DFT results

Crystal	Symmetry	Theory	Remark	Highest zone-center phonon [cm-1]
Al2 Ga1 Ge1 Sr1	#44	PBEsol	without LO-TO splitting	326